Computed values

Crystal & Case & Functional & Remark & Segregation energy from a substitutional site in bulk NiAl (negative if bound) (most stable site) [eV] \\
\hline
W substituting for Ni at the Σ5 (210)[001] symmetric tilt grain boundary in CsCl-type NiAl & one solute atom per 0.73 nm² & RPBE & not checked against measurements & -0.21 \\